Simulation summary

Rh atom dissolved interstitially in amorphous HfAl₂O₅, charge state q = +1, arithmetic mean over cells
functional: DFT (r2SCAN)
remark: a learned potential made the glass
Bader charge of Rh at the highest-energy point of the migration path: 0.47 e
total magnetisation at the diffusion saddle point: 0.0 μ_B
minimum Rh–neighbour separation at the saddle point of the migration path: 2.01 Å
E_strain of the glass (transition state of migration): 1.17 eV

MgO (Fm3̄m), B–Ti complex (B_Mg–Ti_Mg), charge 0, spin 3/2, about C1 symmetry, nucleus: O with 1 B at 1.51 Å, 4 Mg at 2.03 to 2.43 Å and 1 Ti at 2.26 Å, 2.26 Å from the atom with the most spin
functional: DD-PBE0 on HSE06 geometries
remark: a state with opposed spins is lower; the ground state is unsure
Fermi contact hyperfine coupling a_iso of ¹⁷O: -20.6 MHz
axial component of the ¹⁷O hyperfine tensor, (A∥ − A_iso)/2: -2.31 MHz
¹⁷O quadrupole coupling constant: -4.21 MHz
spin-up minus spin-down electron count in the atom's Voronoi cell: 0.093 electrons